| compound | space group | system | theory | remark | result | measured |
|---|---|---|---|---|---|---|
| TiCuAg | P63/mmc | - | HSE | - | atomic volume 15.1 Å³ per atom | - |
| Y3Sc2InN6 | C2/m | - | r²SCAN | - | softest optical mode frequency at q = 0 (negative if unstable) 40.25 cm-1 | - |
| CsBe4As3 | P4/mmm | - | TPSS | doubtful: it includes the strain energy of another functional's geometry | E_form -0.25 eV per atom | - |
| Mg2Cd5S7 | R3m | - | MACE-MPA-0 (machine-learned potential) | - | E_form -0.86 eV per atom | - |
| ordered AlP0.8As0.2 | Imm2 | at 2 GPa | optB88-vdW | - | computed Eg^dir 1.482 eV | - |
| SrPtCuZn | R3m | - | PET-OMAD-S (machine-learned potential) | - | atomic volume 21.0 Å³ per atom | - |
| VNbC2 | P-6m2 | on the lattice of TaNbC2 | GGA-PBEsol | - | average DOS within approximately ±0.2 eV of the Fermi level 0.658 states/eV per atom; ⟨vF⟩ 3.987 10⁵ m/s; direction-averaged ωp 4.919 eV; intraband plasma energy for polarisation parallel to the basal plane 4.269 eV; free-carrier plasma energy in the c direction 6.012 eV; bulk resistivity × MFP, directional mean 8.854 10⁻¹⁶ Ω m² | - |
| Ti3Al5 | Fmm2 | - | HSEsol | - | average DOS within approximately ±0.2 eV of the Fermi level 0.624 states/eV per atom | - |
| MgCrF6 | R-3 | - | GGA-PBEsol | doubtful | cell length a 5.160 Å | a = 5.091 Å (LiSbF6 type) |
| Ba2AlAu | P3m1 | - | GGA-PBEsol | without LO-TO splitting | highest-frequency Γ mode without LO–TO splitting 227 cm-1 | - |
| BaPtSb2 | P2/m | - | optB88-vdW | - | average DOS within approximately ±0.2 eV of the Fermi level 0.157 states/eV per atom; ⟨vF⟩ 5.241 10⁵ m/s | - |
| AlB3P2As2 | P3m1 | - | r²SCAN | - | cell length a 3.405 Å; c-axis length 11.66 Å; crystal density 3.846 g/cc; average nearest-neighbor distance 2.059 Å | - |
| WMo5 | C2/m | - | r²SCAN | without LO-TO splitting | highest-frequency Γ mode without LO–TO splitting 268 cm-1 | - |
| TaRh4Al5 | P4/mmm | - | r²SCAN | - | basal-plane ρe-ph at 300 K 12.08 μΩ·cm; phonon-limited resistivity along the c axis at 300 K 16.68 μΩ·cm; electron-phonon coupling parameter 0.195; conduction-electron mean free path at 300 K 20.36 nm | - |
| LiCd2InS4 | I-42m | - | HSE | - | computed Eg^dir 2.712 eV | - |
| TaNO | C2/m | - | r²SCAN | - | softest optical mode frequency at q = 0 (negative if unstable) 71.75 cm-1 | - |
| LiTi2C | R3m | - | PET-OMat-S (machine-learned potential) | - | softest optical mode frequency at q = 0 (negative if unstable) 113.3 cm-1 | - |
| TaPt8 | I4/mmm | +0.8% uniaxial strain along [100] | vdW-DF2 | - | average DOS within approximately ±0.2 eV of the Fermi level 1.016 states/eV per atom; strain energy per atom 0.400 meV/atom; σ_uniaxial (tensile > 0) 0.993 GPa | - |
| Pt | Fm-3m | +1% uniaxial strain along [001] | GGA-PBEsol | - | computed bandgap energy 0.00 eV | unstrained Pt (Fm-3m): band gap 0 eV (a metal, no gap) |
| BaLaN4 | C2 | - | r²SCAN | - | crystal density 5.633 g/cc; average nearest-neighbor distance 1.673 Å; cell length a 6.883 Å; b-axis lattice constant 4.210 Å; c-axis length 6.960 Å; cell angle beta (conventional cell) 103.7 degrees | - |
| ordered CuGaS0.5Te1.5 | C2 | - | r²SCAN | - | electron band mass 0.10 m_e | - |
| Cu2CrS4 | I-42m | at 8 GPa | rVV10 | - | atomic volume 17.1 Å³ per atom | - |
| Ge4SSe2Te | Cmmm | - | HISS | - | atomic volume 22.5 Å³ per atom | - |
| ZrTi2GeO8 | I-4 | - | PBEsol0 | without LO-TO splitting | highest-frequency Γ mode without LO–TO splitting 818 cm-1 | - |